crystal, space group, case, method, static ε_r
Ga2S2Te, No. 109, (110) in-plane biaxial strain of +0.75%, PBEsol, 9.5